crystal	symmetry	case	theory	remark	result
GaBPSb	P3m1	-	PBE+D3	-	calculated electronic band gap 0.7 eV
B2 LiMg	-	-	r2SCAN	-	atomic volume 20 Å³ per atom
Li₂F	P3̄m1	-	AM05	-	density of states within about 0.4 eV of the Fermi energy 0.137 states/eV per atom
SnSTe	-	two-dimensional structure	r2SCAN+D3(BJ)	-	density of states within about 0.2 eV of the Fermi energy 0.284 states/eV per atom
HfSe₂ (hafnium(IV) selenide)	-	two-dimensional structure, 2L, θ = 180°, Se aligned over a deeper Se atom	LDA	-	bilayer E_bind per unit area 0.187 J/m^2
Bi₂Se₂Te	-	two-dimensional structure, parallel bilayer, Se-on-Te stacking	vdW-DF-cx	-	IP 5.6 eV
Li₆O₂BrCl	P4/mmm	(1,1) superlattice	r2SCAN	-	calculated density 2.659 g/cm3; mean nearest-neighbour (NN) spacing 2.097 Å; unit cell dimension a 3.895 Å; lattice parameter c 7.780 Å; mean Cl–neighbor distance (12 nearest neighbors) 2.730 Å; mean Br–neighbor distance (12 nearest neighbors) 2.776 Å
Al4P2AsSb	Cm	-	GFN1-xTB (tight binding)	-	K_0 70 GPa
Nb₂Ta₂S₃Te₃Se₂	P3m1	-	PBE+rVV10L	-	density of states within about 0.4 eV of the Fermi energy 0.763 states/eV per atom
ZrSnSi₄C₂Ge₄	Pmm2	(2,2) superlattice	TPSS	doubtful: it includes the strain energy of another functional's geometry	E_f 0.2 eV per atom
Sr₂ZrTiO₆	P4/mmm	(2,2) superlattice	PBEsol	-	atomic volume 13 Å³ per atom
KAgTa2O6	P4/mmm	2 + 2 superlattice	HSE06@PBE	-	calculated electronic band gap 3.9 eV
YNiIr	Imma	(1,1) superlattice	PBEsol	-	E_f -0.7 eV per atom
AlGaAsSb	Pm	(3,3) superlattice	LDA	-	E_f -0.2 eV per atom
NiVPt	P4/nmm	1 + 1 superlattice	LAK	doubtful: it includes the strain energy of another functional's geometry	E_f 0.1 eV per atom
VS₂ (vanadium(IV) sulfide)	-	two-dimensional structure, parallel bilayer, S-on-V stacking	PBE+D3(BJ)	-	calculated electronic band gap 0.0 eV
InAlGaN₂Sb	Cm	(1,1) superlattice	PBE+D3(BJ)	-	density of states within about 0.4 eV of the Fermi energy 0.182 states/eV per atom
WS2	-	sheet, two layers, turned 180°, S over a hollow	PBEsol	-	IP 5.3 eV
Zn2PBr	-	sheet, two layers, turned 180°, Br over P	PBE+D3(BJ)	doubtful	electron affinity χ 4.1 eV
VWSi₂C₄	P3m1	(1,1) superlattice	PET-MAD-S 1.6 (machine-learned potential)	-	atomic volume 11 Å³ per atom
Sb₂Te₃ (diantimony tritelluride)	-	two-dimensional structure, bilayer, 0° twist, Te atop Te	r2SCAN	-	calculated lowest direct bandgap 0.775 eV
MgZnO₂	P3m1	(1,1) superlattice	PBE	doubtful	hole conductivity effective mass (directional harmonic mean) 0.770 m0
PdNiGe₂	Pmc2₁	-	PBE	-	atomic volume 15 Å³ per atom
Mg3Zn3SSe5	Cm	1 + 1 superlattice	r2SCAN	-	E_f -1.2 eV per atom